Ir5Co7 in P3m1 | DFT-HSE06 (remark: not the ground state) | net moment 1.4 μB/atom
orthorhombic Mg2CuSrF8 in Cmmm | DFT-HSE06 | net moment 0.1 μB/atom
CaMnRuSi2 in I-4m2, spins 120° spiral | DFT-r2SCAN | net moment 0.0 μB/atom
tetragonal Co2RhMgC in P4/mmm, +0.75% biaxial strain in the (001) plane | DFT-PBEsol | net moment 0.2 μB/atom
tetragonal Ni5Mn4 in I4/mmm, +3% biaxial strain in the (001) plane | DFT-PBEsol (remark: not the ground state) | net moment 1.6 μB/atom
rhombohedral Pd8GdLa3Cd4 in R-3m | LDA (VWN) | net moment 0.4 μB/atom
cubic RuAgRb2F6 in Fm-3m, on the lattice of Rb2KRuF6 | DFT-PBEsol | net moment 0.1 μB/atom
tetragonal ordered Hf0.8Zr0.2Co in P4/mmm | optB88-vdW | net moment 0.3 μB/atom